Calculated properties

homogeneous gas-phase protolytic reaction between GeCl3I and HI producing GeCl2I2 and HCl by PBE0-D3(BJ)//ωB97X-D3(BJ) (remark: the same calculation in ωB97M-V missed its lab check on activation energies) => enthalpy of the singlet transition state relative to the separated reactants at 298 K 114.3 kJ mol⁻¹
the gas-phase ligand exchange ReF6 + Zn(C2H5)2 → Re(C2H5)F5 + Zn(C2H5)F by PW6B95-D3(BJ)//ωB97X-D3(BJ) (remark: not checked against measurements; strong spin-orbit coupling is left out) => 298 K activation enthalpy for the doublet channel measured from the separated-reactant asymptote 28.3 kJ mol⁻¹
vapor-phase protonolysis MeCpRh(chd) + HCOOH → Rh(HCOO)(chd) + MeCpH, MeCpH: 1-methylcyclopentadiene, chd: 1,3-cyclohexadiene by ωB97M-V//ωB97X-D3(BJ) (remark: this method missed its lab check on activation energies) => enthalpy of the singlet transition state relative to the separated reactants at 298 K 112.6 kJ mol⁻¹
homogeneous gas-phase protolytic reaction between Rh(CH2CHCH2)3 and CH3SH producing Rh(CH2CHCH2)2(CH3S) and CH3CHCH2 by PBE0-D3(BJ)//ωB97X-D3(BJ) (remark: the same calculation in ωB97M-V missed its lab check on activation energies) => enthalpy of the singlet transition state relative to the separated reactants at 298 K 0.7 kJ mol⁻¹
homogeneous gas-phase protolytic reaction between Mo(OH)2Cl3 and H2O producing Mo(OH)3Cl2 and HCl by PBE0-D3(BJ)//ωB97X-D3(BJ) (remark: the same calculation in ωB97M-V missed its lab check on activation energies; the saddle lies below the separated products) => 298 K activation enthalpy for the doublet channel measured from the separated-reactant asymptote 5.5 kJ mol⁻¹
homogeneous gas-phase protolytic reaction between GeCl4 and CH3SH producing GeCl3SCH3 and HCl by PBE0-D3(BJ)//ωB97X-D3(BJ) (remark: the same calculation in ωB97M-V missed its lab check on activation energies) => enthalpy of the singlet transition state relative to the separated reactants at 298 K 75.8 kJ mol⁻¹
homogeneous gas-phase protolytic reaction between TiCl3I and HI producing TiCl2I2 and HCl by PBE0-D3(BJ)//ωB97X-D3(BJ) (remark: the same calculation in ωB97M-V missed its lab check on activation energies) => enthalpy of the singlet transition state relative to the separated reactants at 298 K 47.4 kJ mol⁻¹
homogeneous gas-phase protolytic reaction between SiFI3 and HI producing SiI4 and HF by PW6B95-D3(BJ)//ωB97X-D3(BJ) (remark: the same calculation in ωB97M-V missed its lab check on activation energies) => enthalpy of the singlet transition state relative to the separated reactants at 298 K 176.3 kJ mol⁻¹
the gas-phase silylation W((CH3)3CN)2(N(CH3)2)2 + SiH4 → W((CH3)3CN)2(N(CH3)2)(SiH3) + HN(CH3)2 by ωB97M-V//ωB97X-D3(BJ) (remark: not checked against measurements) => enthalpy of the singlet transition state relative to the separated reactants at 298 K 136.3 kJ mol⁻¹
the gas-phase insertion NbH3Cp2 + SiCl2 → NbH2(SiHCl2)Cp2 by PW6B95-D3(BJ)//ωB97X-D3(BJ) (remark: the same calculation in ωB97M-V missed its lab check on activation energies) => enthalpy of the singlet transition state relative to the separated reactants at 298 K -54.5 kJ mol⁻¹
the gas-phase protolysis NiCp2 + CH3C(O)OH → Ni(CH3C(O)O)Cp + CpH by r2SCAN-D4//ωB97X-D3(BJ) (remark: the same calculation in ωB97M-V missed its lab check on activation energies) => enthalpy barrier at 298 K with respect to the free reactants on the triplet potential energy surface 49.3 kJ mol⁻¹
formation of SiCl(CH2)(CH3)2 and H2O from SiCl(CH3)3 and OH via gas-phase abstraction by CCSD(T)//ωB97X-D3(BJ) (remark: the same calculation in ωB97M-V missed its lab check on activation energies) => 298 K activation enthalpy for the doublet channel measured from the separated-reactant asymptote 4.6 kJ mol⁻¹
gas-phase reaction CoCp(CO)2 + Si(OH)(OSiH3)3 → Co(OH)(CO)2 + Si(OSiH3)3(cyclo[CHCHCHCHCH]), second reactant: a molecular model of a lone silanol; surface modeled: silica by PW6B95-D3(BJ)//ωB97X-D3(BJ) (remark: not checked against measurements; the saddle lies below the separated products; another of the model's groups binds in the highest saddle, which may lie too low) => enthalpy barrier at 298 K with respect to the free reactants on the triplet potential energy surface 141.0 kJ mol⁻¹
the gas-phase protolysis Pt(CH3)2(NH2)Cp + NH3 → Pt(CH3)(NH2)2Cp + CH4 by r2SCAN-D4//ωB97X-D3(BJ) (remark: the same calculation in ωB97M-V missed its lab check on activation energies) => enthalpy of the singlet transition state relative to the separated reactants at 298 K 145.2 kJ mol⁻¹
gas-phase silyl group transfer between WO2Cl2 and SiHCl3 producing WO2(SiCl3)Cl and HCl by ωB97M-V//ωB97X-D3(BJ) (remark: not checked against measurements) => enthalpy of the singlet transition state relative to the separated reactants at 298 K 186.6 kJ mol⁻¹
gas-phase silylation Cu(acac)2 + SiHCl3 = Cu(SiCl3)(acac) + Hacac, Hacac: acetylacetone (enol), acac: acetylacetonate by PBE0-D3(BJ)//ωB97X-D3(BJ) (remark: not checked against measurements) => 298 K activation enthalpy for the doublet channel measured from the separated-reactant asymptote 110.8 kJ mol⁻¹
the gas-phase protolysis Pt(CH3)(NH2)(CO)2 + NH3 → Pt(NH2)2(CO)2 + CH4 by PBE0-D3(BJ)//ωB97X-D3(BJ) (remark: the same calculation in ωB97M-V missed its lab check on activation energies) => enthalpy of the singlet transition state relative to the separated reactants at 298 K 195.3 kJ mol⁻¹
formation of PtH(CH3)3(CO)2 from Pt(CH3)2(CO)2 and CH4 by gas-phase oxidative addition by r2SCAN-D4//ωB97X-D3(BJ) (remark: the same calculation in ωB97M-V missed its lab check on activation energies) => enthalpy of the singlet transition state relative to the separated reactants at 298 K 219.3 kJ mol⁻¹
gas-phase protolysis TaH3Cp2 + N2H4 → TaH3(NH2NH)Cp + CpH by PBE0-D3(BJ)//ωB97X-D3(BJ) (remark: the same calculation in ωB97M-V missed its lab check on activation energies) => enthalpy of the singlet transition state relative to the separated reactants at 298 K 125.5 kJ mol⁻¹
homogeneous gas-phase protolytic reaction between RuOClF3 and HCl producing RuOCl2F2 and HF by PW6B95-D3(BJ)//ωB97X-D3(BJ) (remark: the same calculation in ωB97M-V missed its lab check on activation energies) => enthalpy of the singlet transition state relative to the separated reactants at 298 K 31.1 kJ mol⁻¹
homogeneous gas-phase protolytic reaction between Si(OCH3)4 and HCOOH producing Si(OCH3)3(OCHO) and CH3OH by PBE0-D3(BJ)//ωB97X-D3(BJ) (remark: the same calculation in ωB97M-V missed its lab check on activation energies) => enthalpy of the singlet transition state relative to the separated reactants at 298 K 29.6 kJ mol⁻¹
gas-phase reaction Ru(C2H5)Cp(CO)2 + SiCl(OSiH3)3 → Ru(C2H5)Cl(CO)2 + Si(OSiH3)3(cyclo[CHCHCHCHCH]), second reactant: a molecular model of a chloride; surface modeled: silica by r2SCAN-D4//ωB97X-D3(BJ) (remark: not checked against measurements) => enthalpy of the singlet transition state relative to the separated reactants at 298 K 201.4 kJ mol⁻¹
homogeneous gas-phase protolytic reaction between SiH(CH3)3 and PH3 producing CH3Si(CH3)2PH2 and H2 by ωB97M-V//ωB97X-D3(BJ) (remark: this method missed its lab check on activation energies) => enthalpy of the singlet transition state relative to the separated reactants at 298 K 257.4 kJ mol⁻¹
the gas-phase protolysis SiH(CH3)2(NH2) + NH3 → SiH(CH3)(NH2)2 + CH4 by PW6B95-D3(BJ)//ωB97X-D3(BJ) (remark: the same calculation in ωB97M-V missed its lab check on activation energies) => enthalpy of the singlet transition state relative to the separated reactants at 298 K 180.3 kJ mol⁻¹